tetragonal Zr5TaIr2 in P-4m2, tetragonal by DFT-r2SCAN => density 11.04 g/cm³, mean distance to the nearest neighbour 2.728 Å, lattice constant a 5.368 Å, lattice constant c 5.334 Å, mean distance from the Zr site to its 14 nearest neighbours 3.115 Å
cubic double perovskite Ba2ZnWO6, +2.4% biaxial strain in the (110) plane by DFT-HSE06 => density 7.454 g/cm³, mean distance to the nearest neighbour 2.129 Å, shortest distance from O to its first shell of neighbours 1.925 Å, longest distance from O to its first shell of neighbours 2.230 Å, strain normal to the (110) plane -1.631 %
orthorhombic HfSe2 in Fddd, orthorhombic by DFT-PBEsol => density 7.466 g/cm³, mean distance to the nearest neighbour 2.640 Å, lattice constant a 7.500 Å, lattice constant b 10.75 Å, lattice constant c 22.27 Å, mean distance from Hf to its 4 nearest neighbours 2.643 Å [lab value: HfSe2 (P-3m1): density 7.46 g/cm³]
trigonal V3MoSe2Te6 in P3m1, trigonal by r2SCAN+rVV10 => density 6.635 g/cm³, mean distance to the nearest neighbour 2.661 Å, lattice constant a 3.535 Å, lattice constant c 27.11 Å, mean distance from the V site to its 6 nearest neighbours 2.642 Å
tetragonal AgCdSn in I4mm, tetragonal by DFT-r2SCAN => density 8.561 g/cm³, mean distance to the nearest neighbour 2.995 Å, lattice constant a 3.176 Å, lattice constant c 13.04 Å, mean distance from the Cd site to its 12 nearest neighbours 3.152 Å
Sr6SnS8 in Fm-3m by DFT-r2SCAN => density 3.499 g/cm³, mean distance to the nearest neighbour 2.821 Å, lattice constant a 11.96 Å, mean distance from the Sr site to its 6 nearest neighbours 3.004 Å
rhombohedral Rb4MgP2 in R-3m, rhombohedral by DFT-r2SCAN => density 2.466 g/cm³, mean distance to the nearest neighbour 3.004 Å, lattice constant a 6.004 Å, lattice constant c 27.70 Å, mean distance from the Mg site to its 2 nearest neighbours 2.383 Å
orthorhombic La2Zr2BiPb in Imma, orthorhombic by DFT-r2SCAN => density 8.137 g/cm³, mean distance to the nearest neighbour 3.199 Å, lattice constant a 6.396 Å, lattice constant b 6.399 Å, lattice constant c 17.48 Å, mean distance from Bi to its 9 nearest neighbours 3.264 Å
tetragonal Li4BaN2 in I4_1/amd, tetragonal by DFT-PBEsol => density 3.148 g/cm³, mean distance to the nearest neighbour 2.088 Å, lattice constant a 3.822 Å, lattice constant c 27.89 Å, mean distance from the Ba site to its 6 nearest neighbours 2.797 Å
monoclinic Sn5GeS2Se2Te2 in Cm, monoclinic by DFT-PBEsol => density 6.042 g/cm³, mean distance to the nearest neighbour 2.824 Å, lattice constant a 21.66 Å, lattice constant b 4.191 Å, lattice constant c 7.354 Å, β of the conventional cell 109.7 °
Ba2FeTaO6 in Fm-3m by DFT-r2SCAN (remark: not the ground state) => density 7.546 g/cm³, mean distance to the nearest neighbour 2.179 Å, lattice constant a 8.116 Å, mean distance from the Fe site to its 6 nearest neighbours 2.059 Å
AlPO3Se in P1 by DFT-r2SCAN => density 2.843 g/cm³, mean distance to the nearest neighbour 1.676 Å, lattice constant a 4.916 Å, lattice constant b 5.086 Å, lattice constant c 5.603 Å, mean distance from the O site to its 2 nearest neighbours 1.643 Å
rhombohedral KNbO3 by DFT-r2SCAN => density 4.594 g/cm³, mean distance to the nearest neighbour 2.065 Å, lattice constant a 5.680 Å, lattice constant c 6.985 Å, mean distance from the K site to its 6 nearest neighbours 2.801 Å [lab value: KNbO3 (Amm2): density 4.59 g/cm³ (298 K)]
CaYRh4 in F-43m by DFT-r2SCAN => density 8.527 g/cm³, mean distance to the nearest neighbour 2.802 Å, lattice constant a 7.496 Å, mean distance from Rh to its 6 nearest neighbours 2.650 Å
Ca2SrHf2O7 in I4/mmm by DFT-HSE06 => density 6.251 g/cm³, mean distance to the nearest neighbour 2.138 Å, lattice constant a 4.095 Å, lattice constant c 20.17 Å, mean distance from the Ca site to its 9 nearest neighbours 2.725 Å
hexagonal In5C3N in P6_3mc, hexagonal by DFT-r2SCAN => density 6.887 g/cm³, mean distance to the nearest neighbour 2.196 Å, lattice constant a 3.706 Å, lattice constant c 25.31 Å, mean distance from the In site to its first shell of neighbours 2.229 Å
tetragonal ordered In0.25Ga0.75Y in P4/mmm, tetragonal by DFT-r2SCAN => density 5.951 g/cm³, mean distance to the nearest neighbour 3.119 Å, lattice constant a 5.107 Å, lattice constant c 7.271 Å, mean distance from the In site to its 8 nearest neighbours 3.165 Å
rhombohedral GaAsTe2 in R-3m, rhombohedral by DFT-r2SCAN => density 6.371 g/cm³, mean distance to the nearest neighbour 2.955 Å, lattice constant a 4.188 Å, lattice constant c 20.59 Å, mean distance from the As site to its 6 nearest neighbours 2.945 Å
Na2TeO4 in I-42m by DFT-r2SCAN => density 2.976 g/cm³, mean distance to the nearest neighbour 1.963 Å, lattice constant a 5.736 Å, lattice constant c 8.059 Å, mean distance from the Na site to its 4 nearest neighbours 2.316 Å [lab value: Na2TeO4 (orthorhombic, Pbcn): density 4.28 g/cm³ (measured density)]
hexagonal Y3AuAl3Si2 in P-62m, hexagonal by DFT-r2SCAN => density 5.611 g/cm³, mean distance to the nearest neighbour 2.766 Å, lattice constant a 6.950 Å, lattice constant c 4.250 Å, mean distance from the Au site to its 9 nearest neighbours 2.772 Å
triclinic Ca3Sn2GeTe6 in P1, triclinic by DFT-PBEsol => density 5.406 g/cm³, mean distance to the nearest neighbour 3.012 Å, lattice constant a 6.270 Å, lattice constant b 7.647 Å, lattice constant c 8.829 Å, mean distance from Ge to its 3 nearest neighbours 2.884 Å
tetragonal TiCu2Co2 in I4/mmm, tetragonal by DFT-r2SCAN => density 7.936 g/cm³, mean distance to the nearest neighbour 2.488 Å, lattice constant a 3.048 Å, lattice constant c 13.19 Å, mean distance from the Co site to its 14 nearest neighbours 2.663 Å
monoclinic NaYAs2O7 in C2, monoclinic by DFT-r2SCAN => density 3.917 g/cm³, mean distance to the nearest neighbour 1.785 Å, lattice constant a 7.123 Å, lattice constant b 9.165 Å, lattice constant c 4.966 Å, β of the conventional cell 102.1 °
CdPt3O6 in Cmmm by DFT-r2SCAN => density 11.13 g/cm³, mean distance to the nearest neighbour 2.036 Å, lattice constant a 7.243 Å, lattice constant b 10.22 Å, lattice constant c 3.197 Å, mean distance from the Cd site to its 8 nearest neighbours 2.406 Å
monoclinic TaNb3Au in Cm, monoclinic by DFT-r2SCAN => density 12.18 g/cm³, mean distance to the nearest neighbour 2.830 Å, lattice constant a 10.15 Å, lattice constant b 3.473 Å, lattice constant c 7.156 Å, β of the conventional cell 134.8 °
cubic Au2In in Fd-3m, cubic by DFT-r2SCAN => density 13.81 g/cm³, mean distance to the nearest neighbour 2.946 Å, lattice constant a 7.879 Å, mean distance from the Au site to its 6 nearest neighbours 2.786 Å
tetragonal Ca2ScAgO4 in P4/mmm, tetragonal by DFT-HSE06 => density 3.808 g/cm³, mean distance to the nearest neighbour 2.131 Å, lattice constant a 3.948 Å, lattice constant c 8.309 Å, mean distance from the Ca site to its 8 nearest neighbours 2.695 Å
trigonal Sr3OTe2 in P-3m1, trigonal by DFT-HSE06 => density 4.982 g/cm³, mean distance to the nearest neighbour 3.041 Å, lattice constant a 4.323 Å, lattice constant c 10.99 Å, mean distance from the Te site to its 6 nearest neighbours 3.246 Å
tetragonal PbO in P4_2/mnm, tetragonal by DFT-r2SCAN => density 9.672 g/cm³, mean distance to the nearest neighbour 2.310 Å, lattice constant a 5.477 Å, lattice constant c 5.109 Å, mean distance from the Pb site to its 4 nearest neighbours 2.469 Å [lab value: PbO (phase not stated): density 9.53 g/cm³ (specific gravity; yellow lead oxide, sold as litharge)]
monoclinic PbMgCd2Zn2Se6 in Cm, monoclinic by DFT-r2SCAN => density 5.481 g/cm³, mean distance to the nearest neighbour 2.545 Å, lattice constant a 15.38 Å, lattice constant b 4.213 Å, lattice constant c 10.63 Å, β of the conventional cell 111.0 °
tetragonal RbLiO in P4/nmm, tetragonal by DFT-PBEsol => density 3.598 g/cm³, mean distance to the nearest neighbour 2.281 Å, lattice constant a 3.505 Å, mean distance from the Rb site to its 8 nearest neighbours 2.843 Å
Mg2CdZn2O5 in R3m by DFT-r2SCAN => density 4.891 g/cm³, mean distance to the nearest neighbour 1.983 Å, lattice constant a 3.286 Å, lattice constant c 40.49 Å, mean distance from the O site to its 4 nearest neighbours 2.020 Å